r2SCAN meta-GGA run on amorphous 2:1:1 indium-gallium-zinc oxide, Zn atom (with a share of the trapped electrons; neighbours O at 1.93, 2.01 and 2.22 Å; nearest metal Ga at 2.37 Å; 4.56 Å from the defect) at an O vacancy holding one H (charge -1; as H on metal; the missing O was bonded to 3 In and 1 Ga; nearest metals In at 1.8 Å, In at 2.4 Å, Ga at 2.6 Å, In at 3.5 Å and In at 3.6 Å) (remark: a learned potential made the glass; it may ionize in a larger cell; metals trap two of the electrons, and in HSE06 such forms are almost never as stable as charge +1; includes a lasting rearrangement of the glass) finished: ns(defect) − ns(no defect) within the same atom's sphere = 0.10
HSE06 on r²SCAN+rVV10 geometries run on free-standing (111) slab of polar orthorhombic (Pca21) ZrO2 with 3 cation layers, polar c axis, in-plane lattice parameters relaxed, as-cut surface areas, clean surfaces, faces labeled by the as-cut polarization (remark: not checked against measurements; the film left that phase as it relaxed, and what it became depends on the search) finished: surface excess energy per unit area relative to the parent crystal, averaged over both sides = 0.939 J/m², total energy relative to the bulk m-phase (P21/c) = 509.8 meV per cation, E_vac(P+ face) − E_vac(P− face) = 0.00 eV
ωB97M-V without VV10//ωB97X-D3(BJ) run on gaseous GeOBr, name: bromooxogermanium (remark: not checked against measurements) finished: static isotropic electronic polarizability α_iso = 8.91 Å³
PBE0-D3(BJ)//ωB97X-D3(BJ) run on gas-phase EI fragmentation IrO(OH)2 + e⁻ → [Ir(OH)2]⁺ + O + 2e⁻ (remark: not checked against measurements; includes a large, rough spin-orbit shift) finished: minimum energy thermochemically required for the reaction at 0 K = 13.42 eV
rev-vdW-DF2//r²SCAN+rVV10 run on non-crystalline HfO2 with 6.7 surface OH groups per square nanometer, reaction O-H* + HfCp(NMe2)3 → O-Hf(C5H5)(NMe2)2* + HNMe2 (HfCp(NMe2)3 = (cyclopentadienyl)tris(dimethylamido)hafnium) at a full inhibitor layer of methanesulfonic acid (bound by MeSO3H + OH* → CH3SO3* + H2O; 4.2 per nm²), less one molecule per cell,, A = 1.19 nm² per cell (remark: not checked against measurements; a spectator ligand has slipped on or left its metal; one patch of a glass that a learned potential made; the reference layer relaxed to a lower form) finished: reaction energy with the products still adsorbed, referenced to the separated reactants = 0.75 eV
r²SCAN+rVV10 run on H-terminated Si(100)-(2×1) (one H per dimer atom), Cl atom (in Cl3Ga; bonded to Ga; one of 2 alike) of reacted GaCl3 (inserted into a surface Si-Si bond), surface coverage 0.85 nm⁻² (remark: other products may be lower) finished: r(Cl-Ga) = 2.15 Å, height relative to the topmost heavy atom of the surface before adsorption = 3.4 Å
r2SCAN meta-GGA run on nitrogen substituting for oxygen in amorphous indium gallium zinc oxide (In:Ga:Zn = 2:3:1), parent site O, CN = 3: Ga (1.83 Å), In (2.01 Å), In (2.33 Å) (remark: a learned potential made the glass; not checked against measurements, and a related check on crystals missed; the RPA puts such levels lower in energy; one site in one model) finished: (+1/-1) charge transition level below the CBM = 0.96 eV
rev-vdW-DF2 run on the reaction CH3CH2OH* → CH3CH2O* + H* on Mo(110) precovered with 10.7 F per nm², 1.12 nm² cell (remark: this method missed its lab check on clean surfaces' barriers; the layer has a lower arrangement that the search missed; the barrier may be too high, as the path starts above the reactants' lowest state) finished: ETS − EIS, with the adsorbed reactant as initial state = 0.82 eV, reverse reaction barrier with respect to separately adsorbed products = 1.89 eV, change in transition-state energy from the clean surface, with both energies relative to the gas = 0.24 eV
r²SCAN ΔSCF on r²SCAN+rVV10 geometries run on non-crystalline InGaZnO4 carrying 6.9 OH per nm² of surface, Zr atom (bonded to 3 N and 5 C, and to O of the surface) of intact adsorbed ZrCp(NMe2)3, surface coverage 0.86 nm⁻² (remark: its lab check passed, but had no case like this; one small patch, and a learned potential made the glass; the surface is metastable, as it has a lower form; its calibration, in a metal, may not carry over; at best metastable, as a reacted form is lower; less sure for a transition metal in a compound) finished: EB(Zr 3d5/2) (adsorbate-free surface E_vac = 0, calibrated to one experimental line) = 186.54 eV
r²SCAN-D4//PBE0-D3(BJ) run on gas-phase reaction B(OiPr)3 + H2S → B(OiPr)2(SH) + iPrOH (remark: not checked against measurements; the barrier from the reactants' complex may be much higher) finished: single-step enthalpy barrier at 298 K from separated reactants = 99.0 kJ/mol
harmonic transition-state theory on r²SCAN+rVV10//rev-vdW-DF2 run on reaction Ru(hfac)2* → Ru(CF3C(O)CC(CF3)O)(hfac)* + H* on Ru(0001), hfac: hexafluoroacetylacetonate (remark: the same calculation in rev-vdW-DF2 missed its lab check on barriers) finished: lg(k_fwd/s⁻¹) at 200 °C = -1.1, lg(k_fwd/s⁻¹) at 300 °C = 1.6, lg(k_fwd/s⁻¹) at 400 °C = 3.4, log10 of the reverse rate constant in s⁻¹ at 300 °C, per site at unit coverages = 2.3
PBEsol ΔSCF on r²SCAN+rVV10 geometries run on α-cristobalite SiO2(101) with 4.9 single silanols per nm², N atom (in C8H26N4Zr; bonded to H, 2 C and Zr; donating an H bond to O) of reacted Zr(NMe2)4 (turned into C8H26N4Zr (with H2 from the slab, on O)), coverage 0.61 per nm² (remark: not checked against measurements; other products may be lower) finished: change in N 1s binding energy from that of N bonded to 2 C and Zr in tetrakis(dimethylamino)zirconium vapour = 1.67 eV
DFT-LDA run on Ca,W co-doped antipolar orthorhombic Pbca Hf0.5Zr0.5O2 with 6.25% Ca and 6.25% W on the cation sites, fully relaxed, single Hf14Zr14Ca2W2O64 SQS (remark: not checked against measurements) finished: shortest pseudocubic lattice parameter = 4.974 Å, middle pseudocubic lattice parameter = 5.026 Å, maximum pseudocubic lattice parameter = 5.189 Å
DFT (PBEsol) run on alpha-Ti in P6_3/mmc, no. 194, Ta_Ti (remark: this method missed its lab check) finished: minimum principal component of the elastic dipole tensor (positive = expansive) = 0.6 eV, second-largest principal component of the elastic dipole tensor (positive if the defect expands the lattice) = 0.6 eV, largest eigenvalue of the defect force-dipole tensor (positive when the defect expands the lattice) = 1.9 eV
HSE06 hybrid DFT run on A15 Mo3Ge in Pm-3n, no. 223, r2SCAN-optimized geometry finished: ρ₀λ figure of merit in the constant-mean-free-path approximation = 9.43 ×10⁻¹⁶ Ω m²
HSE06 ΔSCF run on amorphous SiO2 on amorphous InGaZnO4, O atom (bonded to 2 Si at 1.59 to 1.63 Å with an angle of 158°; 2.9 Å from the defect's centre; 1.8 Å into the amorphous SiO2 from the interface) at an O vacancy with added Cl (charge +1; 0.6 Å into the amorphous InGaZnO4 from the interface) in a stack (remark: atoms' shifts narrowly missed their lab check; one small model of the interface; includes a wider rearrangement of the stack) finished: O 1s CLS vs. the same atom with the defect absent = 0.55 eV
PBE0-D3(BJ)//ωB97X-D3(BJ) run on gas-phase reaction between SiH4 and atomic H yielding SiH3 and H2 by abstraction (remark: the same calculation in ωB97M-V missed its lab check on activation energies) finished: enthalpy of the doublet transition state relative to the separated reactants at 298 K = 0.3 kJ/mol
scalar-relativistic MP2 run on free pair of neutral vanadium and cobalt atoms, head-on approach along the lowest potential curve found, at the stated c.m. energy (remark: not checked against measurements) finished: internuclear separation at closest approach for E = 100 eV = 0.884 Å, internuclear separation at closest approach for E = 300 eV = 0.693 Å, internuclear separation at closest approach for E = 1000 eV = 0.510 Å
scalar-relativistic r²SCAN run on free pair of neutral carbon and selenium atoms, lowest electronic state identified finished: energy separation of the two lowest-lying electronic configurations found at an internuclear distance of 0.4 Å = 0.02 eV, energy separation of the two lowest-lying electronic configurations found at an internuclear distance of 0.45 Å = 0.30 eV, energy separation of the two lowest-lying electronic configurations found at an internuclear distance of 0.5 Å = 0.02 eV, energy separation of the two lowest-lying electronic configurations found at an internuclear distance of 0.6 Å = 0.24 eV, energy separation of the two lowest-lying electronic configurations found at an internuclear distance of 0.7 Å = 0.47 eV, energy separation of the two lowest-lying electronic configurations found at an internuclear distance of 0.8 Å = 0.53 eV
ωB97X-D3(BJ) run on gaseous AlH2(OSiMe3), name: dihydrido(trimethylsiloxo)aluminium finished: Hirshfeld charge on Al = 0.58 e, Hirshfeld charge q per single-atom H ligand on the central Al = -0.16 e, Hirshfeld charge on the trimethylsiloxo ligand = -0.25 e
r²SCAN ΔSCF on HSE06 geometries run on SiO2/Si(110) interface, Si atom (bonded to 3 O at 1.62 to 1.63 Å and 1 Si at 2.55 Å; 1.3 Å from the defect's centre; 5.3 Å into the amorphous SiO2 from the interface) at an O vacancy (charge 0; 5.5 Å into the amorphous SiO2 from the interface) in a stack (remark: atoms' shifts narrowly missed their lab check; one small model of the interface; the frozen core made Si's shifts 12% too large in test molecules; includes this model's interface dipole) finished: silicon 2p core-electron binding energy relative to its average inside the Si with the defect absent = 3.57 eV
HSE06 on r²SCAN geometries run on amorphous In-Ga-O with In:Ga = 1:5, Ga atom (bonded to 4 O; 3.55 Å from the defect) at an O vacancy holding one H (charge +1; as H on metal; the missing O was bonded to 1 In and 3 Ga; nearest metals Ga at 2.0 Å, In at 2.3 Å, Ga at 2.4 Å, Ga at 2.9 Å and In at 3.6 Å) (remark: such values missed their lab check; a learned potential made the glass) finished: ⁷¹Ga quadrupolar coupling constant C_Q = 20.7 MHz
DFT (PBEsol) run on phosphorus at the Σ5 (210)[001] symmetric tilt grain boundary in fcc iridium, one impurity atom per 0.83 nm² (remark: only its sign in r2SCAN was checked against measurements; the fracture surfaces are metastable) finished: Rice-Wang strengthening energy per solute atom (positive = strengthening, negative = embrittling), solute left at its as-cleaved site = -1.49 eV
ωB97M-V/SMD//B3LYP-D4 with no outer waters run on [GaI(H2O)5]²⁺ in aqueous solution, singlet octahedral complex finished: E(HOMO) = -9.544 eV, E_LUMO (possibly a diffuse state) = 0.035 eV, continuum solvation energy = -1002.6 kJ/mol, dipole moment about the center of mass = 22.33 D
r2SCAN meta-GGA run on amorphous 1:3:6 indium-gallium-zinc oxide, O atom (bonded to 1 Ga and 3 Zn; 3.30 Å from the defect) at an O vacancy holding two H (charge 0; as two H on metals; the missing O was bonded to 1 Ga and 3 Zn; nearest metals Ga at 1.9 Å, Zn at 2.0 Å, Zn at 2.0 Å, Zn at 2.3 Å and Ga at 3.4 Å) (remark: not checked against measurements; a learned potential made the glass; with the core hole its sign may differ) finished: initial-state O 1s core-level shift (CLS) from the mean O binding energy in the defect-free film = 0.25 eV, defect-induced initial-state shift in the O 1s binding energy of the same atom = -0.05 eV
r²SCAN-D4//ωB97X-D3(BJ) run on gas-phase dissociative ionization e⁻ + AlCl2(dmae) → AlCl(dmae) + Cl⁺ + 2 e⁻, dmae: 2-dimethylaminoethoxo (remark: not checked against measurements) finished: minimum energy thermochemically required for the reaction at 0 K = 18.34 eV
r2SCAN meta-GGA run on amorphous In-Zn oxide (In:Zn = 1:3), Zn atom (bonded to 4 O; 2.53 Å from the defect) at interstitial H (charge +1; as a hydroxyl; nearest metals Zn at 2.5 Å, Zn at 2.5 Å, Zn at 2.6 Å, Zn at 2.6 Å and Zn at 2.6 Å) (remark: not checked against measurements; a learned potential made the glass; includes a lasting rearrangement of the glass; without the cell's charged background, about 0.2 eV higher per unit of positive charge; with the core hole its sign may differ) finished: initial-state Zn 1s core-level shift (CLS) from the mean Zn binding energy in the defect-free film = 0.14 eV, defect-induced initial-state shift in the Zn 1s binding energy of the same atom = 0.17 eV
PBEsol on r²SCAN geometries run on W in Im-3m, no. 229, W-site P at the energy barrier top for 1/2[1-11] shear on (110) (remark: not checked against measurements) finished: segregation energy at the site closest to the fault plane (negative = bound) = -1.133 eV
HSE06 on r²SCAN geometries run on GaN (P63mc) with Te on 2.78% of the N sites (1.2×10²¹ cm⁻³), periodic array of neutral dopants, at the undoped r2SCAN lattice, no spin-orbit coupling (remark: not checked against measurements; the valence band edge is ill-defined) finished: theoretical average in-gap impurity band energy relative to the VBM = 0.21 eV, theoretical lower edge of the impurity band (IB) in the bandgap relative to EV = 0.07 eV, theoretical top of the impurity band in the band gap, measured from the valence band maximum = 0.36 eV, electron occupancy of the impurity band in the bandgap = 100 %, Te-projected weight of the in-gap impurity band = 29 %, contribution of the atoms neighboring Te to the in-gap impurity band = 10 %
ωB97X-D3(BJ) run on gaseous Ru(allyl)(CO)2, name: (allyl)dicarbonylruthenium finished: shortest center-to-ligand Ru-C distance = 1.904 Å, largest Ru–C separation between centre and ligand = 2.211 Å, C–Ru–C interatomic angle = 97 degrees, C-Ru-allyl angle = 132 degrees
dielectric-dependent range-separated hybrid r²SCAN run on Se on S's site in free-standing monolayer 1T-ZrS2 (remark: the defect holds the carrier little better than the perfect sheet does; no stable state was found at the charge between them; a charge is only barely stable; such values missed their lab check) finished: (+2/0) charge transition level above the VBM = 0.38 eV, (+2/0) charge transition level below the CBM = 2.48 eV, ε(+2/0) vs. vacuum = -7.13 eV
HSE06+rVV10 on r²SCAN+rVV10 geometries run on lone Bi adatom on a suspended h-BN sheet, one layer thick, with a tetravacancy of one N and its three neighbours, its 6 edge atoms replaced by O (remark: not checked against measurements; assumes that the spin changes freely) finished: out-of-plane migration barrier through the layer from the landing site = 2.45 eV